Simulation summary

ZrO$_{2}$($\bar{1}$11) (monoclinic, clean surface), surface Zr atom (bonded to 6 O, and to N of the adsorbate; 0.8 Å below the adsorbate-free surface's top heavy atom) beside the adsorbed product of the step SiMe3(NMe2) → SiMe3* + NMe2*, adsorption density 0.75 nm⁻²
functional: HSE06 ΔSCF on r2SCAN+rVV10 geometries
remark: its lab check passed, but had no case like this; its calibration, in a metal, may not carry over; the product may have lower forms; less sure for a transition metal in a compound
core-level Zr 3d5/2 binding energy (from the vacuum level of the adsorbate-free surface, calibrated to one measured line): 186.97 eV